Computed values

formula & system & theory & remark & result \\
\hline
a-InGaZnO (In:Ga:Zn = 3:1:2) & In atom (bonded to 6 O; 3.27 Å from the defect) at interstitial H (charge -1; as H on metal; nearest metals In at 1.7 Å, In at 3.1 Å, In at 3.3 Å, Ga at 3.6 Å and Zn at 3.7 Å) & LAK on r²SCAN geometries & such values missed their lab check, which had only other elements; a learned potential made the glass; usually not the lowest form at this charge & quadrupole coupling C_Q of ¹¹⁵In 255 MHz \\
amorphous phase of InGaZnO4 (270 K/ps quench) & In atom (bonded to 6 O at 2.10 to 2.45 Å), defect-free, quenched sample 6 & r²SCAN with semicore states & such values missed their lab check, which had only other elements; a learned potential made the glass & quadrupole coupling C_Q of ¹¹⁵In -264 MHz \\
amorphous In-Zn oxide (In:Zn = 1:1) & In atom (bonded to 6 O; 3.48 Å from the defect) at interstitial H (charge -1; as a hydroxyl; nearest metals In at 2.6 Å, In at 2.6 Å, Zn at 2.7 Å, In at 2.7 Å and In at 2.9 Å) & LAK on r²SCAN geometries & such values missed their lab check, which had only other elements; a learned potential made the glass; it may ionize in a larger cell; metals trap two of the electrons, and in HSE06 such forms are almost never as stable as charge +1 & quadrupole coupling C_Q of ¹¹⁵In 173 MHz \\
a-InGaZnO (In:Ga:Zn = 4:2:3) & In atom (bonded to 5 O; 3.98 Å from the defect) at interstitial H (charge +1; as a hydroxyl; nearest metals Ga at 2.3 Å, Zn at 2.4 Å, Ga at 2.8 Å, In at 3.1 Å and Zn at 3.2 Å) & DFT (r2SCAN) & such values missed their lab check, which had only other elements; a learned potential made the glass & quadrupole coupling C_Q of ¹¹⁵In 161 MHz; field-gradient asymmetry η 0.76 \\
a-InGaZnO (In:Ga:Zn = 2:2:1) & In atom (bonded to 5 O and 1 H; to 5 O without the defect; 2.02 Å from the defect) at interstitial H (charge -1; as H on metal; nearest metals Ga at 1.8 Å, In at 2.0 Å, In at 2.7 Å, In at 3.0 Å and Ga at 3.0 Å) & HSE06 on r²SCAN geometries & such values missed their lab check, which had only other elements; a learned potential made the glass; usually not the lowest form at this charge & quadrupole coupling C_Q of ¹¹⁵In 240 MHz \\
a-InGaZnO (In:Ga:Zn = 5:1:3) & In atom (bonded to 4 O; to 5 O without the defect; 2.53 Å from the defect) at an O vacancy (charge 0; the missing O was bonded to 4 In; nearest metals In at 1.8 Å, In at 2.2 Å, In at 2.3 Å, In at 2.5 Å and In at 3.7 Å) & HSE06 on r²SCAN geometries & such values missed their lab check, which had only other elements; a learned potential made the glass & quadrupole coupling C_Q of ¹¹⁵In 329 MHz \\
a-InGaZnO (In:Ga:Zn = 10:1:1) & In atom (bonded to 6 O; to 5 O without the defect; 2.80 Å from the defect) at interstitial H (charge -1; as a hydroxyl; nearest metals Ga at 2.4 Å, In at 2.8 Å, In at 3.0 Å, In at 3.1 Å and In at 3.1 Å) & DFT (r2SCAN) & such values missed their lab check, which had only other elements; a learned potential made the glass; metals trap two of the electrons, and in HSE06 such forms are almost never as stable as charge +1; includes a lasting rearrangement of the glass & quadrupole coupling C_Q of ¹¹⁵In 403 MHz; field-gradient asymmetry η 0.74 \\
amorphous oxide of In and Ga in the atomic ratio 3:1 & In atom (bonded to 5 O at 2.08 to 2.55 Å), defect-free, quenched sample 1 & r²SCAN with semicore states & such values missed their lab check, which had only other elements; a learned potential made the glass & quadrupole coupling C_Q of ¹¹⁵In -311 MHz \\
a-InGaZnO (In:Ga:Zn = 2:1:1) & In atom (neighbours O at 2.04, 2.09, 2.14 and 2.17 Å; nearest metal Zn at 3.25 Å; 2.22 Å from the defect) at an O vacancy (charge +2; the missing O was bonded to 2 In and 1 Ga; nearest metals In at 2.2 Å, Ga at 2.7 Å, Zn at 2.7 Å, In at 2.7 Å and Zn at 3.0 Å) & LAK on r²SCAN geometries & such values missed their lab check, which had only other elements; a learned potential made the glass & quadrupole coupling C_Q of ¹¹⁵In 235 MHz; field-gradient asymmetry η 0.70 \\
amorphous In-Ga oxide (In:Ga = 2:1) & In atom (bonded to 6 O; 3.76 Å from the defect) at an O vacancy holding one H (charge -1; as H on metal; the missing O was bonded to 3 In and 1 Ga; nearest metals In at 1.7 Å, Ga at 2.2 Å, In at 2.2 Å, Ga at 2.5 Å and Ga at 3.5 Å) & HSE06 on r²SCAN geometries & such values missed their lab check, which had only other elements; a learned potential made the glass; metals trap two of the electrons, and in HSE06 such forms are almost never as stable as charge +1 & quadrupole coupling C_Q of ¹¹⁵In 67 MHz \\
non-crystalline In2O3 & In atom (bonded to 6 O; to 5 O without the defect; 3.14 Å from the defect) at an O vacancy (charge +2; the missing O was bonded to 4 In; nearest metals In at 1.9 Å, In at 2.3 Å, In at 2.6 Å, In at 2.8 Å and In at 3.0 Å) & LAK on r²SCAN geometries & such values missed their lab check, which had only other elements; a learned potential made the glass & quadrupole coupling C_Q of ¹¹⁵In -209 MHz \\
amorphous In-Ga-Zn oxide (In:Ga:Zn = 4:1:1) & In atom (neighbours O at 2.05, 2.09, 2.14 and 2.20 Å; H at 1.85 Å; nearest metal In at 3.08 Å; 1.85 Å from the defect) at interstitial H (charge -1; as H on metal; nearest metals In at 1.9 Å, In at 2.1 Å, In at 2.9 Å, In at 3.0 Å and Zn at 3.4 Å) & LAK on r²SCAN geometries & such values missed their lab check, which had only other elements; a learned potential made the glass; usually not the lowest form at this charge & quadrupole coupling C_Q of ¹¹⁵In 243 MHz; field-gradient asymmetry η 0.37 \\
amorphous In-Ga-Zn oxide (In:Ga:Zn = 1:4:1) & In atom (bonded to 5 O at 2.04 to 2.22 Å), defect-free, quenched sample 2 & DFT (r2SCAN) & such values missed their lab check, which had only other elements; a learned potential made the glass & quadrupole coupling C_Q of ¹¹⁵In -259 MHz; field-gradient asymmetry η 0.75 \\
a-InGaZnO (In:Ga:Zn = 2:1:2) & In atom (bonded to 5 O at 2.11 to 2.33 Å), defect-free, quenched sample 1 & DFT (r2SCAN) & such values missed their lab check, which had only other elements; a learned potential made the glass & quadrupole coupling C_Q of ¹¹⁵In 160 MHz; field-gradient asymmetry η 0.46 \\
a-InGaZnO (In:Ga:Zn = 5:1:6) & In atom (bonded to 5 O at 2.06 to 2.24 Å), defect-free, quenched sample 2 & r²SCAN with semicore states & such values missed their lab check, which had only other elements; a learned potential made the glass & quadrupole coupling C_Q of ¹¹⁵In -267 MHz \\
amorphous oxide of In and Ga in the atomic ratio 1:2 & In atom (neighbours O at 2.08, 2.14, 2.20, 2.30 and 2.57 Å; H at 1.77 Å; nearest metal Ga at 3.05 Å; 1.77 Å from the defect) at an O vacancy holding one H (charge -1; as H on metal; the missing O was bonded to 4 In; nearest metals In at 2.0 Å, In at 2.1 Å, In at 2.2 Å, In at 2.8 Å and Ga at 3.3 Å) & HSE06 on r²SCAN geometries & such values missed their lab check, which had only other elements; a learned potential made the glass; metals trap two of the electrons, and in HSE06 such forms are almost never as stable as charge +1 & quadrupole coupling C_Q of ¹¹⁵In -316 MHz; field-gradient asymmetry η 0.57 \\
a-InGaZnO (In:Ga:Zn = 1:2:1) & In atom (bonded to 5 O; 3.90 Å from the defect) at an O vacancy holding one H (charge +1; as H on metal; the missing O was bonded to 3 In and 1 Ga; nearest metals In at 1.9 Å, In at 2.5 Å, In at 2.6 Å, Ga at 2.7 Å and Zn at 3.0 Å) & DFT (r2SCAN) & such values missed their lab check, which had only other elements; a learned potential made the glass; includes a lasting rearrangement of the glass & quadrupole coupling C_Q of ¹¹⁵In -213 MHz; field-gradient asymmetry η 0.86 \\
amorphous oxide of In and Ga in the atomic ratio 1:1 & In atom (bonded to 7 O; 3.31 Å from the defect) at interstitial H (charge -1; as H on metal; nearest metals Ga at 1.7 Å, In at 2.0 Å, Ga at 2.7 Å, In at 3.3 Å and In at 3.3 Å) & DFT (r2SCAN) & such values missed their lab check, which had only other elements; a learned potential made the glass; usually not the lowest form at this charge & quadrupole coupling C_Q of ¹¹⁵In -161 MHz; field-gradient asymmetry η 0.48 \\
a-InGaZnO (In:Ga:Zn = 3:1:1) & In atom (bonded to 6 O; 3.53 Å from the defect) at an O vacancy holding one H (charge -1; as H on metal; the missing O was bonded to 2 In and 1 Ga; nearest metals Ga at 1.9 Å, In at 2.2 Å, In at 2.5 Å, In at 3.5 Å and In at 3.7 Å) & HSE06 on r²SCAN geometries & such values missed their lab check, which had only other elements; a learned potential made the glass; it may ionize in a larger cell; metals trap two of the electrons, and in HSE06 such forms are almost never as stable as charge +1 & quadrupole coupling C_Q of ¹¹⁵In 174 MHz \\
amorphous In-Zn oxide (In:Zn = 2:1) & In atom (bonded to 5 O; 3.84 Å from the defect) at an O vacancy (charge +2; the missing O was bonded to 3 In; nearest metals In at 2.2 Å, In at 2.2 Å, In at 2.8 Å, In at 3.3 Å and In at 3.6 Å) & HSE06 on r²SCAN geometries & such values missed their lab check, which had only other elements; a learned potential made the glass; includes a lasting rearrangement of the glass & quadrupole coupling C_Q of ¹¹⁵In 323 MHz \\
amorphous In-Ga-Zn oxide (In:Ga:Zn = 2:1:3) & In atom (bonded to 6 O; to 5 O without the defect; 3.88 Å from the defect) at an O vacancy (charge 0; the missing O was bonded to 1 In, 1 Ga and 2 Zn; nearest metals Ga at 1.7 Å, In at 1.9 Å, Zn at 2.0 Å, Zn at 2.6 Å and Ga at 2.8 Å) & DFT (r2SCAN) & such values missed their lab check, which had only other elements; a learned potential made the glass; it may ionize in a larger cell & quadrupole coupling C_Q of ¹¹⁵In 128 MHz; field-gradient asymmetry η 0.52 \\
a-InGaZnO (In:Ga:Zn = 2:3:1) & In atom (bonded to 6 O; 3.46 Å from the defect) at interstitial H (charge +1; as a hydroxyl; nearest metals Ga at 2.6 Å, In at 2.6 Å, Ga at 2.7 Å, In at 2.8 Å and In at 3.0 Å) & LAK on r²SCAN geometries & such values missed their lab check, which had only other elements; a learned potential made the glass; the sign means little, as η is near 1 & quadrupole coupling C_Q of ¹¹⁵In -209 MHz \\